formula	space group	functional	elastic stiffness coefficient c44 [GPa]	ν (Hill average)	longitudinal wave speed cL in a polycrystal [km/s]	polycrystalline transverse sound velocity [km/s]	Debye temperature from elastic constants [K]
tetragonal Hf4Ru	I4/m	PET-MAD-S 1.6 (machine-learned potential)	66.47	0.323	3.530	1.806	221.7
hexagonal VZn3	P63/mmc	PET-OMat-S (machine-learned potential)	38.21	0.319	4.967	2.559	352.4